Simulation summary

Within HSE06 + SOC, holes in PtSe (P42/mmc) is found to have a Seebeck coefficient at 600 K and a carrier concentration of 1e+18 cm⁻³ of 691 μV K⁻¹, a Seebeck coefficient at 600 K and a carrier concentration of 1e+19 cm⁻³ of 493 μV K⁻¹, a Seebeck coefficient at 600 K and a carrier concentration of 1e+20 cm⁻³ of 298 μV K⁻¹ and a Seebeck coefficient at 600 K and a carrier concentration of 1e+21 cm⁻³ of 131 μV K⁻¹.

Within HSE06, BaSr2SnS4 (Imma) is found to have a high-frequency dielectric constant of 5.55, a real part of the refractive index of 2.36, a birefringence of 0.078, a below-bandgap Fresnel reflectance of 0.163 and an electronic polarizability of 32.3 Å³ per formula unit.

Within HSE06 + SOC, conduction electrons in Ge4SeS3 (Pm, No. 6) is found to have a maximum power factor per unit relaxation time (PF/τ) at 300 K of 6.9 ×10¹⁰ W/(m K² s), a maximum power factor per unit relaxation time (PF/τ) at 600 K of 22 ×10¹⁰ W/(m K² s) and a maximum power factor per unit relaxation time (PF/τ) at 900 K of 46 ×10¹⁰ W/(m K² s).

Holes in LaIrO3 (Pnma) was studied in HSE06 + SOC, where its maximum power factor per unit relaxation time (PF/τ) at 300 K equals 6.2 ×10¹⁰ W/(m K² s), its maximum power factor per unit relaxation time (PF/τ) at 600 K equals 17 ×10¹⁰ W/(m K² s) and its maximum power factor per unit relaxation time (PF/τ) at 900 K equals 25 ×10¹⁰ W/(m K² s).

Within r2SCAN, Hf2FePtSb2 (I-42d, No. 122) is found to have an average on-site force constant of Hf of 202 N/m, an average on-site force constant of Fe of 193 N/m, an average on-site force constant of Pt of 198 N/m and an average on-site force constant of Sb of 190 N/m.

BiMg2VO6 (Cmcm) was studied in r2SCAN, where its distance between the nearest vanadium and oxygen atoms equals 1.68 angstrom, its distance between the nearest magnesium and oxygen atoms equals 1.97 angstrom and its distance between the nearest bismuth and oxygen atoms equals 2.22 angstrom.

Within r2SCAN, monoclinic silicon pyrophosphate is found to have a static dielectric constant ε_0 of 6.0.

Within r2SCAN, the Ag(3d) photoemission peak of L12 Pt3Ag (reference: silver, in space group 225) is found to have a BE relative to E_F of 367.57 eV, a BE shift of -0.73 eV, an initial-state term of the binding energy shift ΔE_B of -0.53 eV and a final-state contribution to the core-level shift of -0.20 eV.